Simulation summary

When CaZnAs [C2/m] is calculated with HSE06+SOC, the undoped Seebeck coefficient (600 K) is -64 μV/K and the undoped Seebeck coefficient (900 K) is -17 μV/K.

When CsIn3F10 [Pmma] is calculated with r²SCAN, the strongest infrared line is 515 cm-1, the strongest infrared line's intensity is 460 km/mol, the total infrared intensity is 3207 km/mol and the highest polar longitudinal frequency is 591 cm-1.

We ran r²SCAN on Y6Pt13Al4 [Im-3m] and found that its mean linear thermal expansion at 300 K is 8.6 ppm/K, its mean linear thermal expansion from 300 to 1000 K is 8.9 ppm/K, its fully quasi harmonic thermal expansion at 300 K is 9.0 ppm/K, its mean Gruneisen parameter at 300 K is 1.88, its thermal pressure at 300 K is 4.0 MPa/K and its zero point swelling is 0.29 % of volume.

When electrons in PtS2 [R-3m] is calculated with HSE06+SOC, the highest power factor over relaxation time (with a coefficient of at least 100 microvolt per K, 300 K) is 32 ×10¹⁰ W/(m K² s).